Computed values

LAK with a full core hole on r2SCAN geometries run on amorphous InGaZnO4 (cooled at 3 K/ps), O atom (neighbours Zn at 1.96 Å (which has 4 O), In at 2.10 Å (6 O), Zn at 2.14 Å (4 O), In at 2.20 Å (5 O)), defect-free, quenched sample 6, 1 eV broadening, energy scale calibrated to ZnO's measured peak (remark: not checked against measurements; a learned potential made the glass) finished: σ_peak (O K-edge absorption, 1st of 3 peaks) = 0.91 Mb, O K-edge absorption cross section at the 2nd of 3 peaks = 0.93 Mb, photoabsorption cross-section σ at the 3rd of 3 O K-edge peaks = 0.32 Mb
DD-PBE0 on HSE06 geometries run on 4H-silicon carbide in #186, Ca replacing Si (Ca_Si), 4H polytype, charge 0, spin 1, on the quasi-cubic site of Si, about Cs symmetry, nucleus: Si with 4 C at 1.85 to 1.88 Å, 1.85 Å from the atom with the most spin, mean of 2 alike finished: spin density integrated over the atom's Voronoi cell = 0.002 electrons
B2GP-PLYP-D3(BJ)//ωB97X-D3(BJ) run on gaseous MnH2, name: manganese dihydride (remark: this method's mean absolute error is over its lab check's limit; spin-contaminated) finished: adiabatic electron affinity (AEA) = 0.05 eV
DFT (LDA) run on SnSSe/PtSe₂ heterobilayer (SnSSe on top, ordered Se-Sn-S from the bottom) under interlayer sliding from AbC AbC to AbC BcA stacking, stacking sequence read from the bottom up, capital letters denote anions, lattice-matched by strain (remark: not checked against measurements) finished: peak interlayer shear stress (out of AbC BcA stacking) = 624 MPa
HSE06 on r2SCAN geometries run on amorphous In-Ga-Zn oxide (In:Ga:Zn = 2:3:1), In atom (bonded to 4 O and 1 H; to 5 O without the defect; 1.90 Å from the defect) at interstitial H (charge -1; as H on metal; nearest metals Ga at 1.6 Å, In at 1.9 Å, Ga at 2.9 Å, In at 3.3 Å and Ga at 3.4 Å) (remark: such values missed their lab check, which had only other elements; a learned potential made the glass; usually not the lowest form at this charge; includes a lasting rearrangement of the glass) finished: indium-115 quadrupolar coupling C_Q = 346 MHz
HSE06 on r2SCAN geometries run on Sb-site-doped InSb (F-43m) with 9.0×10²⁰ Se atoms per cm³ (6.25% of that sublattice), non-SOC calculation, ordered array of charge-neutral dopants, undoped r2SCAN+rVV10 cell parameters (remark: not checked against measurements; the sampled k-points may miss some valleys) finished: Fermi energy above the conduction band edge for jellium doping of the pure host to the same electron density = 1.131 eV
hybrid DFT (HSE06) run on wurtzite-type ZnO containing In at 8.33% of cation sites and charge-balancing cation vacancies at 4.17% of cation sites, no applied stress, one SQS realization with cell contents Zn₄₂In₄O₄₈ (remark: not checked against measurements) finished: ε_11^S (static, ⊥ c) = 8.25, static dielectric constant along c at fixed strain = 11.45
ωB97X-D3(BJ) run on intermediate in the gas-phase protonolysis reaction W(NH₂)₃Cl₂ + NH₃ → W(NH₂)₄Cl + HCl, doublet, whose only reacting bonds are the old H-N and the new W-N, off the path finished: entropy difference ΔS vs. free reactants (298 K, 1 bar) = -151.6 J/(mol K), q_Hirshfeld (first reactant fragment) = -0.19 e, spin density summed over the first reactant's atoms = 0.97